## gas-phase dissociative electron attachment e⁻ + GaMe(OtBu) → GaMe + OtBu⁻
r2SCAN-D4//ωB97X-D3(BJ) results
remark: not checked against measurements
thermochemical threshold at 0 K: 0.76 eV

## dissociation of adsorbed Ti(NH3)Cl4 into adsorbed Ti(NH2)Cl4 and H on the N/Ti-terminated TiN(100) surface
r2SCAN+rVV10//rev-vdW-DF2 results
remark: the same calculation in rev-vdW-DF2 missed its lab check; a much lower path may exist
forward barrier Ea,fwd, referenced to the adsorbed reactant: 1.78 eV

## α-cristobalite SiO2 (101) with silanol number αOH = 4.9 nm⁻² (single silanols), surface O atom (bonded to H and Si, and to Hf of the adsorbate; level with the adsorbate-free surface's top heavy atom) beside the adsorbed product of the step Hf-O-H* + GaMe3 → Hf-O-GaMe2* + CH4 (earlier: HfCl4 binds at O-H and loses Cl as HCl, then H2O replaces the grafted group's Cl with OH, releasing HCl (three times)), coverage 0.61 per nm²
HSE06 ΔSCF on r2SCAN+rVV10 geometries results
remark: its lab check passed, but had no case like this; the product may have lower forms
O 1s core-level binding energy (CLBE, from the surface's pre-adsorption vacuum level, aligned to one measured peak): 539.68 eV
XPS chemical shift of O 1s from the substrate component: 1.73 eV

## InGaZnO4 (P2/m), Si on Ga's site next to a vacancy of Zn, Ga and Zn ordered in rows, charge -1, atom: O with 1 Si at 1.65 Å and 2 Zn at 2.00 to 2.04 Å, 1.6 Å from the defect
HSE06 ΔSCF on r2SCAN geometries results
remark: such values missed their lab check
ΔEB(O 1s) relative to the same site in the perfect lattice: 0.33 eV
ΔEB(O 1s) relative to the perfect-crystal O site average: 0.39 eV

## gaseous V(SH)2, name: bis(sulfanyl)vanadium
ωB97X-D3(BJ) results
V partial atomic charge (Hirshfeld): 0.45 e
Hirshfeld charge per sulfanyl ligand: -0.23 e
Hirshfeld ρs(V): 2.94
Hirshfeld spin population on each sulfanyl ligand: 0.03

## wurtzite ZnO containing 25 at.% beryllium relative to total cations, (0001) film at 0% biaxial strain, one quasi-random Zn36Be12O48 cell
r2SCAN+rVV10 results
remark: not checked against measurements
thickness-mode electromechanical coupling coefficient kt²: 5.5 %

## niobium-doped 2H-WSe2 (P63/mmc) at a doping level of 5.0×10²⁰ atoms/cm³ (3.12% W-site substitution), bulk layered crystal, periodic array of neutral dopants, at the undoped r2SCAN+rVV10 lattice, no spin-orbit coupling
LAK on r2SCAN+rVV10 geometries results
remark: not checked against measurements
band velocity renormalization v/v_undoped at the Fermi surface (corrected for Brillouin-zone folding): 0.97
unfolded-band spectral weight at kF: 82 %
niobium admixture in the band at the Fermi energy: 6.2 %
Fermi-surface band character from the original atom on the dopant site, before substitution: 2.3 %

## β-Si3N4 (P6_3/m), zinc interstitial
HSE06 results
remark: a lower state may be missing; this method missed its lab check
q_max (stable charge states): 2 e
minimum stable charge state: -2 e

## a-Al2O3 (7.2 OH/nm²), reaction [C2H2N3]H* + MoCl5 → [C2H2N3]MoCl4* + HCl at a full inhibitor layer of 1,2,4-triazole (bound by triazole + OH* → C2H2N3* + H2O; 2.7 per nm²), less one molecule per cell,, 1.11 nm² cell, gas at 10 Pa
transition-state theory on r2SCAN+rVV10 results
remark: not checked against measurements; an unconfirmed saddle; one patch of a glass that a learned potential made; the slab has a lower form; with estimated vibrations
log10 of the site-normalised net rate (s⁻¹) at 250 °C, parallel reactions not considered: -16.5
log10 of the site-normalised net rate (s⁻¹) at 400 °C, parallel reactions not considered: -11.0
log10 of the site-normalised net rate (s⁻¹) at 550 °C, parallel reactions not considered: -9.2

## surface-bound SiBrI on silicon-terminated Mo3Si(110)
rev-vdW-DF2 results
remark: some starts fell apart, so it may be short-lived
shortest Si(adsorbate)–Si(surface) bond length: 2.37 Å
shortest adsorbate-to-substrate Si–Mo bond distance: 2.46 Å
shortest adsorbate-to-substrate I–Mo bond distance: 2.95 Å
Br–Si bond distance in the adsorbate: 2.26 Å
Si–I bond distance in the adsorbate: 2.64 Å

## GaN (wurtzite), Sr content 8.33% and Si content 8.33% of cation sites, stress-free, one quasi-random Ga40Sr4Si4N48 cell
PBEsol results
remark: the same calculation in r2SCAN+rVV10 missed its lab check
ε∞ perpendicular to c: 6.03
high-frequency dielectric constant parallel to the c axis: 6.23

## amorphous Ga-Zn oxide (Ga:Zn = 1:2), Zn atom (neighbours O at 2.04, 2.05, 2.07, 2.19 and 2.20 Å; nearest metal Ga at 2.84 Å; 4.2 Å from the defect) at an O vacancy (charge +1; the missing O was bonded to 2 Ga and 2 Zn; nearest metals Zn at 1.7 Å, Ga at 1.8 Å, Ga at 2.2 Å, Zn at 2.9 Å and Ga at 3.6 Å)
LAK on r2SCAN geometries results
remark: not checked against measurements; a learned potential made the glass; the isotropic part lacks core polarization; this form is never the stable one in HSE06
a_iso(⁶⁷Zn): 11.6 MHz
principal ⁶⁷Zn hyperfine coupling constant of smallest magnitude: 11.5 MHz
intermediate-magnitude principal component of the zinc-67 hyperfine interaction: 11.5 MHz
⁶⁷Zn hyperfine coupling Azz (largest-magnitude principal value): 11.9 MHz

## H-covered Ge(001)-2×1, with its top layer of Si, band of the wag of SiH2 bonded to two Ge (2 modes per cell) at the reacting site before the step H* + H* → H2(g) (with both atoms from the first of two neighbouring top atoms that aren't dimerised (SiH-H and SiH-H); each site atom also has an outer H), 2.6 nm² cell
PBEsol results
mean harmonic wavenumber weighted by IR intensity: 619 cm⁻¹

## Si0.75Ge0.25(001)-(2×1) with H background coverage around the reaction site, fully strained to Si (−1.0%), reaction B2H6(g) → BH3* + BH3(g) (dissociative adsorption) at the two atoms of one dimer (bare Ge and bare Ge), 2.36 nm² cell
r2SCAN+rVV10 results
remark: not checked against measurements; one random arrangement of the alloy
E_ads before reaction (negative = bound): -0.30 eV
E_rxn (separated products vs. separated reactants): 0.52 eV

## polar orthorhombic (Pca21) ZrO2 with Ge on 3.12% of the cation sites, stress-free, one quasi-random Zr31GeO64 cell
PBEsol results
mean static k value at fixed strain: 26.7
static dielectric constant along the long a axis at fixed strain: 22.3
εb at fixed strain (static): 29.3
static dielectric constant along the polar c axis at fixed strain: 28.5

## nitrogen vacancy near the interface of (0001)-oriented GaN with Al2O3, 0.9 Å into the GaN from interface 2, the N face, (000-1), of GaN against Al2O3, at a site bonded to 1 Al + 3 Ga
HSE06 results
remark: one site in one model; shallow levels aren't counted
preferred charge state in the p-type limit (Fermi level at the GaN VBM): 3 e
q(EF = E_CBM), GaN: 1 e

## isolated system of one neutral xenon atom and one neutral tungsten atom, lowest electronic state found, relative to the separate atoms
scalar-relativistic CCSD(T) results
remark: not checked against measurements
two-body interaction energy at 0.6 Å separation: 2333.7 eV
two-body interaction energy at 0.7 Å separation: 1343.7 eV
two-body interaction energy at 0.8 Å separation: 800.4 eV
two-body interaction energy at 0.9 Å separation: 499.6 eV
two-body interaction energy at 1 Å separation: 322.4 eV
two-body interaction energy at 1.1 Å separation: 211.9 eV

## initially bare bixbyite In2O3(111), after replacing 1.7 O per nm² by S, 1.78 nm² cell
r2SCAN+rVV10 results
remark: from a provisional projection
ICOHP_avg,before of retained In–O back bonds for surface In that ends up bonded to 1 added S: -3.54 eV
ICOHP_avg,after of retained In–O back bonds for surface In coordinated by 1 added S: -3.56 eV

## aqueous cleavage of the Si-O bond of SiF3-OB(OH)3⁻ (a cluster model of borosilicate glass) by acid hydrolysis with H3O⁺, 3 further explicit waters, etchant at 1 mol/L, associative path
r2SCAN-D4/SMD//B3LYP-D4 results
remark: this method missed its lab check; the change with temperature is unreliable
log10 of the reaction rate per bond in 1/s from the Eyring equation at 80 °C with 1 M etchant: 9.3
log10 of the reaction rate per bond in 1/s from the Eyring equation at 160 °C with 1 M etchant: 8.1

## the gas-phase dissociative electron attachment e⁻ + CuFCl → CuCl + F⁻
PBE0-D3(BJ)//ωB97X-D3(BJ) results
remark: not checked against measurements
thermochemical threshold at 0 K: 0.12 eV

## clean W(110) surface, reaction Hf(NO3)4 → HfN4O12* (with its ring open) at a full inhibitor layer of butanethiol (bound by BuSH → C4H9* + S* + ½ H2; 2.7 per nm²), 1.48 nm² cell, gas at 10 Pa
transition-state theory on rev-vdW-DF2//r2SCAN+rVV10 results
remark: not checked against measurements; an upper limit; with estimated vibrations
base-10 logarithm of the reactive sticking coefficient, 250 °C: 0.0

## aqueous cleavage of the Ge-Ge bond of GeH2(GeH3)-GeH3 (a cluster model of germanium) by acid hydrolysis with H3O⁺, 3 further explicit waters, etchant at 1 mol/L, direct path with no adduct
ωB97M-V/SMD//B3LYP-D4 results
remark: this method missed its lab check
electronic energy of the reactant complex relative to the isolated reactants: -27.8 kJ/mol
electronic energy of the transition state relative to the separated reactants (Ge-O forms, Ge-Ge breaks and 2 H transfers): 138.9 kJ/mol
ΔE_elec of the product complex vs. separated reactants: -11.5 kJ/mol

## reaction Ru(CH2CHCHCH2)(PhEt)(g) + 4 CH3OH(g) → Ru(s) + 3 CH3CH2CHCH2(g) + 4 HCHO(g), PhEt: ethylbenzene
optB88-vdW//rev-vdW-DF2 results
remark: this method missed its lab check, putting depositions too far uphill
ZPE-uncorrected reaction energy (electronic energies only): 1.73 eV
reaction free energy ΔG(T = 200 °C, pi = 1 bar for each gas): -0.46 eV
reaction free energy ΔG(T = 300 °C, pi = 1 bar for each gas): -0.83 eV
reaction free energy ΔG(T = 400 °C, pi = 1 bar for each gas): -1.21 eV

## 3-atom Ag cluster on H-passivated Si(111) with one H per surface Si atom, unreacted with the surface
rev-vdW-DF2 results
remark: the same calculation in r2SCAN+rVV10 missed its lab check; the flat form isn't level
energy of the heaped or upright form less the flat-lying form: -0.24 eV

## gas-phase reaction AsMe2(SiMe3) → AsMe2 + SiMe3
PBE0-D3(BJ) results
R(As-Si_LG) in the reactant, LG = leaving group: 2.368 Å
Σ(Wiberg-Mayer bond orders) to the leaving ligand: 0.92
k_rel (relaxed force constant) of the bond undergoing dissociation: 160 N/m
Bader fragment charge of the leaving ligand before dissociation: 0.48 e
vertical electronic dissociation energy (unrelaxed fragments): 278 kJ/mol

## the first transition state in the aqueous cleavage of the Si-Ge bond of SiH(SiH3)2-GeH3 (a cluster model of SiGe) by HF, 3 further explicit waters, etchant at 1 mol/L, associative path; at this point: Si-F forms and 2 H transfers
ωB97M-V/SMD//B3LYP-D4 results
Si-Ge WBO (bond to leaving group): 0.74
IAO net charge q(Si) of the central atom: 0.39 e
net atomic charge of the leaving Ge from IAO population analysis: -0.01 e
bond order (Wiberg) of the nascent Si–F bond: 0.27

## Nb4N3 (I4/mmm), Co migration by the vacancy mechanism, on Nb's site, paired with a vacancy of Nb, rich limits set by the pure elements or spontaneous vacancies, ignoring other compounds
optB86b-vdW on r2SCAN geometries results
remark: the same calculation in r2SCAN missed its lab check; a lower path may be missing; diffusion in real samples may be far faster
Q with thermal equilibrium vacancies (Nb-rich limit): 4.88 eV
Q with thermal equilibrium vacancies (N-rich limit): 2.86 eV

## non-crystalline In–Ga–Zn oxide with [In]:[Ga]:[Zn] = 1:3:6, O atom (bonded to 1 Ga and 2 Zn; to 1 In and 3 Zn without the defect; 2.60 Å from the defect) at interstitial H (charge -1; as a hydroxyl; nearest metals Zn at 2.4 Å, Ga at 2.4 Å, Zn at 2.6 Å, Ga at 2.9 Å and Zn at 3.2 Å)
HSE06 on r2SCAN geometries results
remark: such values missed their lab check; a learned potential made the glass; it may ionize in a larger cell; metals trap two of the electrons, and in HSE06 such forms are almost never as stable as charge +1; the sign means little, as η is near 1
¹⁷O QCC (C_Q): 3.65 MHz

## the aqueous cleavage of the Si-H bond of Si(GeH3)(OH)2-H (a cluster model of SiGe) by HF, 3 further explicit waters, etchant at 1 mol/L, associative path
DLPNO-CCSD(T)/CBS//B3LYP-D4 plus ωB97M-V/SMD solvation results
remark: this method missed its lab check
Gibbs energy change ΔG for forming the prereaction complex from the separated reactants at 25 °C: 22.8 kJ/mol
G(TS1) − ΣG(isolated reactants) at 25 °C (Si–F bond formation and 2 H transfers): 64.0 kJ/mol
Gibbs free energy change for forming the intermediate adduct from the separated reactants at 25 °C: 56.4 kJ/mol
free energy of the second transition state (Si–H bond breaking and hydrogen transfer) with respect to the isolated reactants at 25 °C: 75.8 kJ/mol
Gibbs free energy of the product complex relative to the separated reactants at 25 °C: -93.2 kJ/mol

## Pd(110) substrate with a pseudomorphic Ta coating, 2 monolayers
r2SCAN+rVV10 results
remark: the program warned about an electronic state; the slab's magnetism may be an artefact
work function: 4.27 eV
d_min between first-ML atoms and substrate Pd: 2.73 Å
atoms-in-molecules (AIM) charge per atom of the first layer: 0.70 e
absolute value of the Hirshfeld-projected spin moment per atom, top layer: 0.40 μ_B
first moment of the top layer's d-projected DOS relative to EF: 0.99 eV

## clean Cu(111) surface, reaction [C4H9O3P]H* + RuCp2 → [C4H9O3P]Ru(C5H5)* + CpH (RuCp2 = bis(cyclopentadienyl)ruthenium) at a full inhibitor layer of butylphosphonic acid (bound by BuPO3H2 → PC4H10O3* + ½ H2; 5.4 per nm²), less one molecule per cell,, 1.48 nm² cell, gas at 10 Pa
transition-state theory on rev-vdW-DF2//r2SCAN+rVV10 results
remark: not checked against measurements; a higher saddle may lie on the way; from a constrained structure, not a true saddle; the reference layer relaxed to a lower form; with estimated vibrations
Arrhenius activation energy Ea with the adsorbed state as initial state, T = 250 °C: 3.39 eV
common logarithm of the forward reaction rate coefficient (per second, from the adsorbed state) at 250 °C: -19.9
lg(k_rev/s⁻¹), T = 250 °C: 4.0
log10 of the forward rate per site in s⁻¹ at 250 °C, ignoring the reverse reaction: -29.1

## fluorinated β-Ga2O3(010) with 11.6×10¹⁴ F/cm², ligand transfer F* + GeCl4 → Cl* + GeFCl3, which hands Cl to a top Ga atom (originally bonded to 3 F and 2 O), 1.37 nm² cell
ωB97M-V//r2SCAN+rVV10 results
remark: not checked against measurements; the surface is metastable, as it has a lower form
E_ads before reaction (negative = bound): -0.81 eV
reaction energy from the separated reactants to the adsorbed products, before desorption: -0.60 eV